First-principles data

Q: What does PBE0-D3(BJ)//ωB97X-D3(BJ) give for the gas-phase dissociation HfCp(NH2)2 → HfCp(NH2) + NH2 (remark: not checked against measurements)?
A: The BDE at 0 K is 4.39 eV.

Q: What does B2GP-PLYP-D3(BJ)//ωB97X-D3(BJ) give for Zr(NCO)$_4$ → Zr(NCO)$_3$ + NCO (gas phase) (remark: not checked against measurements)?
A: The BDE at 0 K is 5.33 eV.

Q: What does CCSD(T)//ωB97X-D3(BJ) give for the gas-phase dissociation GeEtCl2 → GeCl2 + C2H5 (remark: not checked against measurements)?
A: The BDE at 0 K is 1.18 eV.

Task: estimate the B2GP-PLYP-D3(BJ)//ωB97X-D3(BJ) result for the gas-phase dissociation AlMe2(AsH3) → AlMe(AsH3) + CH3 (remark: not checked against measurements).
Answer: BDE at 0 K 2.05 eV

Q: What does PBE0-D3(BJ)//ωB97X-D3(BJ) give for the unimolecular decomposition of MoCl$_3$Br(g) to MoCl$_3$(g) and Br(g) (remark: not checked against measurements)?
A: The BDE at 0 K is 2.85 eV.

Q: What does B2GP-PLYP-D3(BJ)//ωB97X-D3(BJ) give for the unimolecular decomposition of CH$_3$(g) to CH$_2$(g) and H(g) (remark: not checked against measurements)?
A: The BDE at 0 K is 4.67 eV.

Q: What does r2SCAN-D4//ωB97X-D3(BJ) give for Ru(C$_2$H$_4$)(CO)$_4$ → Ru(CO)$_4$ + C$_2$H$_4$ (gas phase) (remark: not checked against measurements)?
A: The BDE at 0 K is 1.25 eV.

Task: estimate the r2SCAN-D4//ωB97X-D3(BJ) result for SiF$_3$(SH) → SiF$_3$ + SH (gas phase) (remark: not checked against measurements).
Answer: BDE at 0 K 3.97 eV

Q: What does CCSD(T)//ωB97X-D3(BJ) give for the gas-phase dissociation Cu(OMe) → Cu + OCH3 (remark: not checked against measurements)?
A: The BDE at 0 K is 2.66 eV.

Q: What does CCSD(T)//ωB97X-D3(BJ) give for the unimolecular decomposition of ReO$_3$Cl(g) to ReO$_3$(g) and Cl(g) (remark: not checked against measurements; some of this molecule's thresholds have a large triples correction)?
A: The BDE at 0 K is 4.15 eV.

Task: estimate the ωB97M-V//ωB97X-D3(BJ) result for Mo(CO)3(PH3) → Mo(CO)3 + PH3 (gas phase) (remark: not checked against measurements).
Answer: BDE at 0 K 1.21 eV

Task: estimate the r2SCAN-D4//ωB97X-D3(BJ) result for the unimolecular decomposition of IrO$_2$F$_2$(g) to IrOF$_2$(g) and O(g) (remark: not checked against measurements).
Answer: BDE at 0 K 3.73 eV